[r²SCAN] am-InGaZnO4, H atom (neighbours Zn at 1.60 Å (which has 3 O), In at 1.96 Å (4 O); nearest O at 2.56 and 2.58 Å) at interstitial H (charge -1; as H on metal; nearest metals Zn at 1.6 Å, In at 2.0 Å, Zn at 2.5 Å, Zn at 2.5 Å and Ga at 3.0 Å) (remark: such values missed their lab check, which had only other elements; a learned potential made the glass; usually not the lowest form at this charge): ²H QCC (C_Q) = 0.053 MHz, electric field gradient asymmetry parameter = 0.62